{"formula": "amorphous SiO2 with 4.1 OH per nm²", "case": "etch step (*O)3Si(OH) + HCl(g) → (*O)2SiCl(OH) + *OH (HCl breaking the Si-O back bond), at a site where one Si atom starts bonded to O at 1.59, O at 1.61, O at 1.64, O at 1.65 Å, 1.45 nm² cell", "xc": "transition-state theory on rev-vdW-DF2//r²SCAN+rVV10", "remark": "r2SCAN+rVV10 missed its lab check on barriers; one patch of a glass that a learned potential made; one site of one small amorphous model; the surface is metastable, as it has a lower form", "log10 of the rate per empty site in s⁻¹ for gas-phase reactant at 1 Torr crossing the barrier at 25 °C": -12.2, "log10 of the rate per empty site in s⁻¹ for gas-phase reactant at 1 Torr crossing the barrier at 250 °C": -6.1, "log10 of the rate per empty site in s⁻¹ for gas-phase reactant at 1 Torr crossing the barrier at 600 °C": -2.8, "lg(k/s⁻¹) at 25 °C, reactant already adsorbed": -9.6, "lg(k/s⁻¹) at 250 °C, reactant already adsorbed": -0.3, "lg(k/s⁻¹) at 600 °C, reactant already adsorbed": 4.7}
{"formula": "clean Si(001)-2x1", "case": "reaction AsH3(g) → AsH2* + H* (dissociative adsorption) at the two atoms of one dimer (bare Si and bare Si), 2.36 nm² cell", "xc": "transition-state theory on RPBE//r²SCAN+rVV10", "remark": "r2SCAN+rVV10 missed its lab check on barriers", "base-10 logarithm of the per-site rate (s⁻¹, per free site) of barrier crossing from the gas at 1 Torr and 400 °C": 1.3, "base-10 logarithm of the per-site rate (s⁻¹, per free site) of barrier crossing from the gas at 1 Torr and 600 °C": 1.6, "base-10 logarithm of the per-site rate (s⁻¹, per free site) of barrier crossing from the gas at 1 Torr and 800 °C": 1.8, "base-10 logarithm of the per-site rate (s⁻¹, per free site) of barrier crossing from the gas at 1 Torr and 1000 °C": 2.0, "common logarithm of the rate constant in s⁻¹ for the adsorbed reactant to cross the barrier at 400 °C": 9.2, "common logarithm of the rate constant in s⁻¹ for the adsorbed reactant to cross the barrier at 600 °C": 10.0}